{"compound": "rearranged form of amorphous SiO2 with F", "system": "one impact of a neutral 35 eV Ar atom, incident along the normal, aimed at a point 0.1 Å from the highest Si atom, on a line that passes 0.89 Å from F 0.8 Å above the top and 0.10 Å from Si 0.4 Å below the top, slab at 0 K", "method": "r²SCAN molecular dynamics", "remark": "not checked against measurements; one trajectory, not a mean; a learned potential made the glass", "Ar kinetic energy after reflection [eV]": 3.99, "E_out/Ein for reflected Ar [%]": 11.4, "polar emission angle of reflected argon, measured from the target normal [degrees]": 63, "scattering angle θ of reflected argon (from the direction of incidence) [degrees]": 117}
{"compound": "hydroxylated monoclinic HfO2(001) with 7.6 bridging OH per nm²", "system": "one impact of a neutral 25 eV Ar atom, incident along the normal, aimed at a point 0.1 Å from the highest Hf atom, on a line that passes 1.83 Å from O at the top and 1.78 Å from O 0.3 Å below the top, slab at 0 K", "method": "r²SCAN molecular dynamics", "remark": "not checked against measurements; one trajectory, not a mean", "Ar kinetic energy after reflection [eV]": 11.94, "E_out/Ein for reflected Ar [%]": 47.8, "polar emission angle of reflected argon, measured from the target normal [degrees]": 33, "scattering angle θ of reflected argon (from the direction of incidence) [degrees]": 147}
{"compound": "Mo(110) surface with θ_O = 0.5 ML in threefold hollow sites and (2×1) order", "system": "one impact of a neutral 15 eV Ar atom, 0° incidence, targeted 0.1 Å from the center of the widest gap between the uppermost atoms, passing 1.57 Å from Mo at −0.1 Å and 1.60 Å from Mo at −0.1 Å relative to the top, 0 K slab", "method": "r²SCAN molecular dynamics", "remark": "not checked against measurements; one trajectory, not a mean", "Ar kinetic energy after reflection [eV]": 3.43, "E_out/Ein for reflected Ar [%]": 22.9, "polar emission angle of reflected argon, measured from the target normal [degrees]": 5, "scattering angle θ of reflected argon (from the direction of incidence) [degrees]": 175}